With r2SCAN, we obtain for the Ga2IrZr(1 1 0) surface (No. 63) (7.7 Å film) a surface energy of 2.1 J/m2.

Calculations on the (001) surface of AgNO3 (P21212) (15.3 Å film) with r2SCAN yield a surface energy of 0.3 J/m2.

Calculations on the (1 0 0) facet of potassium cuprate(III) (No. 63) (4.5 Å film) with r2SCAN yield a surface energy of 0.2 J/m2.

Calculations on the CuPt2(0 0 1) surface (No. 63) (9.7 Å film) with r2SCAN yield a surface energy of 2.1 J/m2.

Calculations on the MoW2Ta(1 1 0) surface (No. 99) (6.7 Å film) with PET-OMat-S (machine-learned potential) yield a surface energy of 3.0 J/m2.

Calculations on the Pt2La2Ca(1 0 0) surface (No. 127) (7.9 Å film) with PET-MAD-S 1.6 (machine-learned potential) yield a surface energy of 0.7 J/m2.

With PBEsol, we obtain for the In2Hf4BN(10-10) surface (No. 164) (5.8 Å film) a surface energy of 2.2 J/m2.

With optB86b-vdW, we obtain for the Sn6Au2Mn(0 0 1) surface (No. 71) (7.1 Å film) (remark: doubtful: it includes the strain energy of another functional's geometry) a surface energy of 0.6 J/m2.

With HSE06, we obtain for the Al3NiMn2(1 1 0) surface (No. 123) (7.8 Å film) (remark: doubtful: it includes the strain energy of another functional's geometry) a surface energy of 1.4 J/m2.

With PBEsol, we obtain for the (001) surface of Cd2SiO4 (Fddd) (5.9 Å film) a surface energy of 0.8 J/m2.

Calculations on the Al2Au8Y(1 1 0) surface (No. 12) (4.0 Å film) with HSE06 (remark: doubtful: it includes the strain energy of another functional's geometry) yield a surface energy of 0.9 J/m2.

Calculations on the (101) surface of Y3Ag2In (P4/mmm) (3.4 Å film) with PET-OMAD-S (machine-learned potential) yield a surface energy of 1.2 J/m2.